Simulation summary

DFT (PBEsol) predicts that HfZrTi2Ge4 (space group Pmm2) (1 + 1 superlattice) has a heat of formation of -0.56 eV atom⁻¹.
DFT (PBE) predicts that ordered GeTe0.5S1.5 (space group C2, #5) has a heat of formation of -0.23 eV atom⁻¹.
DFT (PBEsol) predicts that ordered SnS0.5Se0.5 (space group P3m1, #156) has a heat of formation of -0.39 eV atom⁻¹.
PET-MAD-S 1.6 (machine-learned potential) predicts that AlGaNP (space group Pc, #7) (2/2 superlattice) has a heat of formation of -0.56 eV atom⁻¹.
r2SCAN meta-GGA predicts that MgCdZn2S3Te (space group Pmm2, #25) (1/1 superlattice) (remark: doubtful: it includes the strain energy of another functional's geometry) has a heat of formation of -0.96 eV atom⁻¹.
PET-OMat-S (machine-learned potential) predicts that CoNiGe4 (space group P4/mmm) has a heat of formation of -0.16 eV atom⁻¹.
PW91 predicts that tungsten mononitride (WN) (space group P6_3/mmc, #194) has a heat of formation of -0.24 eV atom⁻¹. As measured, WN (δ, WC-type, P-6m2) has a formation enthalpy of -24.5 kJ/mol (298 K).
DFT-LDA predicts that MoVS2Se2 (space group P3m1, #156) (remark: doubtful: it includes the strain energy of another functional's geometry) has a heat of formation of -0.89 eV atom⁻¹.
DFT (PBE) predicts that half-Heusler TiPtGe (space group F-43m) has a heat of formation of -0.85 eV atom⁻¹.
PET-OMat-S (machine-learned potential) predicts that cubic Laves phase SrPd2 has a heat of formation of -0.64 eV atom⁻¹.
PET-MAD-S 1.6 (machine-learned potential) gives CdHgSeTe (space group R3m) a heat of formation of -0.45 eV atom⁻¹.
LAK gives Ag2TaNbO6 (space group R32, #155) (2/2 superlattice) (remark: doubtful: it includes the strain energy of another functional's geometry) a heat of formation of -2.24 eV atom⁻¹.